platinum nickel germanide (PtNi3Ge2) [P4mm]
functional: mBEEF
power reflection coefficient at 589 nm: 52.76 %
refractive index at 589 nm: 3.172
extinction coefficient at 589 nm: 3.074
refractive index at 193 nm: 1.644
extinction coefficient at 193 nm: 2.027

TiSn3S6Se2 [C2], at 1 GPa
functional: DFT (LDA)
atomic volume: 22 Å^3/atom

vanadium iron aluminum silicide (VFe4AlSi2) [R-3m], ordering with R-3m symmetry, 50% of pairs unlike
functional: DFT (PBEsol)
D(E) averaged from about 0.4 eV below to about 0.4 eV above EF: 0.457 states/eV per atom
energy per atom referenced to the R-3m-ordered phase with 100% unlike pairs: 40.02 meV per atom

C10H4Cl2N4Se4 [P21/c]
functional: PET-OMat-S+D3(BJ) (machine-learned potential)
remark: doubtful: it relaxed to a cell whose proportions differ from the given one's by over 8%
E_form: 0.1 eV atom⁻¹

lutetium sulfide (Lu3S4) [I-43d]
functional: MACE-MPA-0 (machine-learned potential)
remark: without LO-TO splitting
maximum zone-center phonon frequency (no LO-TO splitting): 285 cm^-1

tialite (aluminum titanate)
functional: DFT (PBEsol)
polycrystalline transverse sound velocity: 5.168 km/s
θD from elastic constants: 791.6 K

Ti3Cu2In3 [P-62m]
functional: DFT (LDA)
magnetization M: 0.0 μB per atom

PbTiS3 [Pm-3m]
functional: TPSS
power reflection coefficient at 589 nm: 52.28 %
refractive index at 589 nm: 3.055
extinction coefficient at 589 nm: 3.027
refractive index at 193 nm: 0.802
extinction coefficient at 193 nm: 1.616

chromium tantalum niobium nitride (Cr2TaNb2N5) [P1]
functional: DFT (PBEsol)
D(E) averaged from about 0.4 eV below to about 0.4 eV above EF: 0.467 states/eV per atom
spin polarization near the Fermi level: 3.48 %
maximum local spin moment: 2.058 μB

barium strontium ruthenium oxide (BaSrRu2O6) [P3m1]
functional: SevenNet-0 (machine-learned potential)
E_form: -1.8 eV atom⁻¹

Sb9Se4S2 [P-1]
functional: BEEF-vdW
D(E) averaged from about 0.4 eV below to about 0.4 eV above EF: 0.337 states/eV per atom

Nb3RhCo4Ir4 intermetallic [P2/m]
functional: PET-OMat-S (machine-learned potential)
incompressibility: 258 GPa